Simulation summary

formula  symmetry  method  result
SnCuGdSe2S  Cmcm, orthorhombic  DFT-r2SCAN  electrons per atom (filled shells, Gd 5d) 2.0; electrons per atom (filled shells, Gd 4f) 7.1; band centre from the valence band top (filled shells, Gd 4f) -4.98 eV; electrons per atom (filled shells, Cu 3d) 9.7; band centre from the valence band top (filled shells, Cu 3d) -2.03 eV; electrons per atom (filled shells, Sn 5s) 1.9
RhCoTi2  P4/mmm, tetragonal  DFT-r2SCAN  electrons per atom (filled shells, Ti 3d) 2.9; band centre from the Fermi level (filled shells, Ti 3d) -2.51 eV; electrons per atom (filled shells, Co 3d) 7.7; band centre from the Fermi level (filled shells, Co 3d) -2.78 eV; electrons per atom (filled shells, Rh 4d) 8.3; band centre from the Fermi level (filled shells, Rh 4d) -3.62 eV
Ni3Sr2N2  Cmce, orthorhombic  DFT-r2SCAN  electrons per atom (filled shells, Ni 3d) 8.7; band centre from the Fermi level (filled shells, Ni 3d) -1.97 eV; electrons per atom (filled shells, N 2p) 4.5; band centre from the Fermi level (filled shells, N 2p) -4.75 eV
AlMnSr2Se5  Cmc2_1, orthorhombic  r2SCAN+rVV10  electrons per atom (filled shells, Mn 3d) 5.3; band centre from the Fermi level (filled shells, Mn 3d) -3.32 eV; electrons per atom (filled shells, Al 3p) 1.7; electrons per atom (filled shells, Se 4p) 5.0; band centre from the Fermi level (filled shells, Se 4p) -2.47 eV
BaGeWO6  P-31c, trigonal  DFT-r2SCAN  electrons per atom (filled shells, W 5d) 3.0; band centre from the valence band top (filled shells, W 5d) -3.91 eV; electrons per atom (filled shells, O 2p) 5.0; band centre from the valence band top (filled shells, O 2p) -2.07 eV
NiRh3Ga  Cmcm  DFT-r2SCAN  electrons per atom (filled shells, Ni 3d) 8.7; band centre from the Fermi level (filled shells, Ni 3d) -2.10 eV; electrons per atom (filled shells, Rh 4d) 8.3; band centre from the Fermi level (filled shells, Rh 4d) -2.73 eV; electrons per atom (filled shells, Ga 4s) 1.2; band centre from the Fermi level (filled shells, Ga 4s) -7.43 eV
Tb5Ir4Ge10  P4/mbm  DFT-r2SCAN  electrons per atom (filled shells, Tb 5d) 2.2; band centre from the Fermi level (filled shells, Tb 5d) -2.95 eV; electrons per atom (filled shells, Ir 5d) 8.1; band centre from the Fermi level (filled shells, Ir 5d) -3.25 eV; electrons per atom (filled shells, Ge 4s) 1.4; band centre from the Fermi level (filled shells, Ge 4s) -8.98 eV
FeMg30CaO32  P4/mmm, tetragonal  r2SCAN+U  electrons per atom (filled shells, Fe 3d) 6.2; band centre from the valence band top (filled shells, Fe 3d) -3.24 eV; electrons per atom (filled shells, O 2p) 5.5; band centre from the valence band top (filled shells, O 2p) -3.87 eV
LiPb2OsO6  I4/m  DFT-r2SCAN  electrons per atom (filled shells, Pb 6s) 1.8; band centre from the Fermi level (filled shells, Pb 6s) -6.69 eV; electrons per atom (filled shells, Pb 6p) 0.9; band centre from the Fermi level (filled shells, Pb 6p) -4.42 eV; electrons per atom (filled shells, Os 5d) 4.9; band centre from the Fermi level (filled shells, Os 5d) -6.02 eV
Ga4CuRu3  Pmmm, orthorhombic  DFT-r2SCAN  electrons per atom (filled shells, Ru 4d) 7.5; band centre from the Fermi level (filled shells, Ru 4d) -2.43 eV; electrons per atom (filled shells, Cu 3d) 9.7; band centre from the Fermi level (filled shells, Cu 3d) -3.78 eV; electrons per atom (filled shells, Ga 4s) 1.0; band centre from the Fermi level (filled shells, Ga 4s) -7.71 eV
Zn3RuTi4  P4/mmm, tetragonal  DFT-r2SCAN  electrons per atom (filled shells, Ti 3d) 3.1; band centre from the Fermi level (filled shells, Ti 3d) -1.71 eV; electrons per atom (filled shells, Ru 4d) 7.4; band centre from the Fermi level (filled shells, Ru 4d) -3.06 eV; electrons per atom (filled shells, Zn 3d) 9.9; band centre from the Fermi level (filled shells, Zn 3d) -7.33 eV
Zn2Cd2KAs2P  R-3m, rhombohedral  DFT-r2SCAN  electrons per atom (filled shells, K 3p) 6.0; band centre from the valence band top (filled shells, K 3p) -14.82 eV; electrons per atom (filled shells, Cd 4d) 10; band centre from the valence band top (filled shells, Cd 4d) -8.90 eV; electrons per atom (filled shells, Zn 3d) 10; band centre from the valence band top (filled shells, Zn 3d) -7.30 eV
Cu2CdSnS4  Pmn21  DFT-r2SCAN  electrons per atom (filled shells, Cu 3d) 9.8; band centre from the valence band top (filled shells, Cu 3d) -1.77 eV; electrons per atom (filled shells, Cd 4d) 10; band centre from the valence band top (filled shells, Cd 4d) -8.98 eV; electrons per atom (filled shells, Sn 5s) 1.2; band centre from the valence band top (filled shells, Sn 5s) -9.19 eV
ThCeSr2P4  P2/m, monoclinic  r2SCAN+rVV10  electrons per atom (filled shells, P 3p) 4.2; band centre from the valence band top (filled shells, P 3p) -1.22 eV
Al9RhSr  P6_3/mmc, hexagonal  DFT-r2SCAN  electrons per atom (filled shells, Rh 4d) 8.5; band centre from the Fermi level (filled shells, Rh 4d) -3.78 eV; electrons per atom (filled shells, Al 3p) 2.2; band centre from the Fermi level (filled shells, Al 3p) -3.68 eV
PtSe2 (platinum diselenide)  Pbca, orthorhombic  r2SCAN+rVV10  electrons per atom (filled shells, Pt 5d) 8.7; band centre from the valence band top (filled shells, Pt 5d) -2.99 eV; electrons per atom (filled shells, Se 4p) 4.2; band centre from the valence band top (filled shells, Se 4p) -4.17 eV
FeF3 (iron(III) fluoride)  Fd-3m, cubic  r2SCAN+U  electrons per atom (filled shells, Fe 3d) 5.5; band centre from the valence band top (filled shells, Fe 3d) -5.17 eV; electrons per atom (filled shells, F 2p) 5.7; band centre from the valence band top (filled shells, F 2p) -2.34 eV
PtRuZr2Sb2  I-42d, tetragonal  DFT-r2SCAN  electrons per atom (filled shells, Zr 4d) 3.0; band centre from the valence band top (filled shells, Zr 4d) -2.05 eV; electrons per atom (filled shells, Ru 4d) 7.6; band centre from the valence band top (filled shells, Ru 4d) -1.84 eV; electrons per atom (filled shells, Pt 5d) 8.9; band centre from the valence band top (filled shells, Pt 5d) -3.95 eV
InNb14Ta  P4/mmm, tetragonal  DFT-r2SCAN  electrons per atom (filled shells, In 5p) 2.4; band centre from the Fermi level (filled shells, In 5p) -2.71 eV
AgPdO(PO4)  P-1  DFT-r2SCAN  electrons per atom (filled shells, Ag 4d) 9.8; band centre from the valence band top (filled shells, Ag 4d) -1.76 eV; electrons per atom (filled shells, Pd 4d) 8.0; band centre from the valence band top (filled shells, Pd 4d) -4.01 eV; electrons per atom (filled shells, P 3p) 1.1; band centre from the valence band top (filled shells, P 3p) -6.34 eV
CoMnP2  P2_1/m, monoclinic  DFT-r2SCAN  electrons per atom (filled shells, Mn 3d) 6.0; band centre from the Fermi level (filled shells, Mn 3d) -2.47 eV; electrons per atom (filled shells, Co 3d) 8.0; band centre from the Fermi level (filled shells, Co 3d) -2.44 eV; electrons per atom (filled shells, P 3p) 3.6; band centre from the Fermi level (filled shells, P 3p) -5.06 eV
Bi2NpO6  Pnnm  r2SCAN+U  electrons per atom (filled shells, Np 5f) 3.6; band centre from the valence band top (filled shells, Np 5f) -1.66 eV; electrons per atom (filled shells, O 2p) 4.7; band centre from the valence band top (filled shells, O 2p) -2.57 eV
Fe2NiSe4  C2/m, monoclinic  DFT-r2SCAN  electrons per atom (filled shells, Ni 3d) 8.6; band centre from the Fermi level (filled shells, Ni 3d) -2.51 eV; electrons per atom (filled shells, Fe 3d) 6.5; band centre from the Fermi level (filled shells, Fe 3d) -3.08 eV; electrons per atom (filled shells, Se 4p) 4.5; band centre from the Fermi level (filled shells, Se 4p) -3.65 eV
titanium dioxide(B)  C2/m, monoclinic  DFT-r2SCAN  electrons per atom (filled shells, Ti 3d) 1.9; band centre from the valence band top (filled shells, Ti 3d) -2.97 eV; electrons per atom (filled shells, O 2p) 4.9; band centre from the valence band top (filled shells, O 2p) -2.17 eV